First-principles data

r2SCAN+rVV10 with HSE06 band edges gives copper(111) bonded to yttrium tantalate (1̄11) a Schottky barrier to the conduction band of 1.89 eV. r2SCAN+rVV10 gives the hexagonal lanthanum(0001)/trigonal silicon nitride (101̄0) interface (remark: this method failed a lab check: work of separation) a separation work of 3.27 J/m². r2SCAN+rVV10 with HSE06 band edges gives hexagonal yttrium diboride (112̄0) on top of rhombohedral barium titanate (112̄0) (remark: this method failed a lab check: a barrier's change between two metals on one substrate) a Schottky barrier to the conduction band of 0.28 eV and a Schottky barrier to the valence band of 3.39 eV. r2SCAN+rVV10 with HSE06 band edges gives P6222 NbSi2(0001) on P63/mmc K3As(0001) (remark: this method failed a lab check: a barrier's change between two metals on one substrate) a Schottky barrier to the conduction band of -0.24 eV and a Schottky barrier to the valence band of 0.97 eV. r2SCAN with HSE06 band edges gives an Er₅Ga₃/zinc oxide (0001) stack (remark: this method failed its lab check; 4f levels left out) a Schottky barrier to the conduction band of -0.60 eV and a Schottky barrier to the valence band of 3.10 eV. r2SCAN with HSE06 band edges predicts that a hafnium electrode on amorphous silica (remark: a learned potential made the glass; doubtful) has a Schottky barrier to the valence band of 5.528 eV. r²SCAN predicts that TaNi2 on ZnO(0001) has an interface energy of -0.86 J/m². r2SCAN+rVV10 gives the rhombohedral Pt₂Te₃(0001)/cubic K₂Pt(111) interface a minimum interfacial distance of 3.36 Å and an interface dipole (ID) of 1.86 eV. r2SCAN+rVV10 predicts that the hexagonal chromium aluminum carbide (0001)/hexagonal Ti₂AlC(0001) interface has a separation work of 5.09 J/m², a minimum interfacial distance of 2.40 Å and a work function difference (Cr₂AlC minus Ti₂AlC) of -0.07 eV. r2SCAN+rVV10 predicts that P-421c Pd4S(001) on I4/mmm VNi3(001) has a separation work of 4.62 J/m², a minimum interfacial distance of 2.44 Å and a work function difference (Pd₄S minus VNi₃) of -0.20 eV. r2SCAN+rVV10 with dielectric-dependent hybrid r2SCAN band edges gives a tetragonal cadmium silicon arsenide (101)/tetragonal zinc tin phosphide (101) heterostructure, lattice match 2 (remark: not checked against measurements) a valence band lineup (CdSiAs₂ measured from ZnSnP₂) of 0.15 eV and a conduction band lineup (CdSiAs₂ measured from ZnSnP₂) of -0.09 eV. HSE06 with spin–orbit coupling predicts that the interface of aluminum nitride with AlGaN (Al fraction 0.5), strained to Al₀.₆₈₇₅Ga₀.₃₁₂₅N (0001) has a conduction band lineup (Al₀.₅Ga₀.₅N measured from AlN) of -0.807 eV, a calculated band gap Eg of AlN of 5.461 eV and a calculated band gap Eg of Al₀.₅Ga₀.₅N of 4.326 eV. r²SCAN predicts that the amorphous-SiO₂/mostly crystalline HfO₂ interface with an oxide layer of Sr and Pr in a 75:25 ratio (remark: a learned potential made the glass) has a threshold voltage shift ΔVth of -0.888 V, a thickness increase of 2.559 Å and an energy difference ΔE per cation relative to the parent oxide crystal of -0.961 eV. r2SCAN+rVV10 gives P-3m1 ZrTe2(0001) on Pnma LaYO3(110) (remark: this method failed a lab check: work of separation) a separation work of 0.32 J/m². r2SCAN+rVV10 gives the inverse perovskite Ti₃AlN(100)/cubic lanthanum aluminate (110) interface (remark: this method failed a lab check: work of separation) a separation work of 1.73 J/m². r2SCAN+rVV10 gives P-6m2 MoP(10-10) on I-42m V3S(110) a separation work of 3.72 J/m², a minimum interfacial distance of 2.36 Å and a work function difference (MoP minus V₃S) of 1.84 eV. r2SCAN+rVV10 with HSE06 band edges gives cubic AuZn(110) on top of rhombohedral boron subarsenide (101̄1) (remark: this method failed a lab check: a barrier's change between two metals on one substrate) a Schottky barrier to the conduction band of 1.70 eV and a Schottky barrier to the valence band of 1.69 eV. r2SCAN+rVV10 with HSE06 band edges gives a rhombohedral RbSmSe₂(101̄1)/tetragonal InGaP₂(112) [zincblende (110)] heterostructure (remark: 4f levels left out) a valence band lineup (RbSmSe₂ measured from InGaP₂) of -0.42 eV and a conduction band lineup (RbSmSe₂ measured from InGaP₂) of 0.31 eV. r2SCAN with HSE06 band edges gives crystalline Ta3AlN4 on amorphous Al2O3 with 7 O/nm² between them (remark: a learned potential made the glass; doubtful) a Schottky barrier to the valence band of 3.467 eV. r2SCAN with HSE06 band edges gives a V₃Ir/SiGe(001) stack (remark: this method failed its lab check) a Schottky barrier to the conduction band of 0.75 eV and a Schottky barrier to the valence band of 0.28 eV. r2SCAN+rVV10 gives monolayer MoSeTe stacked on monolayer WSSe an E_bind of 17.61 meV/Å², an interfacial distance of 3.779 Å and an interfacial dipole shift of -0.039 eV. r2SCAN+rVV10 with HSE06 band edges predicts that monolayer GaTe on MoSi2(110) (remark: this method failed a lab check: a barrier's change between two contacts, against spectra) has a Schottky barrier to the conduction band of 0.438 eV and a Schottky barrier to the valence band of 1.685 eV. r2SCAN+rVV10 with HSE06 band edges gives monolayer indium monoselenide stacked on monolayer phosphorene (remark: this method failed a lab check: barrier for holes) a valence band lineup (phosphorene measured from InSe) of 1.078 eV. r2SCAN+rVV10 predicts that the CrVO4-type indium vanadate (001)/cubic silver bromide (110) interface has a separation work of 0.82 J/m², a minimum interfacial distance of 2.10 Å and an interface dipole (ID) of -0.57 eV.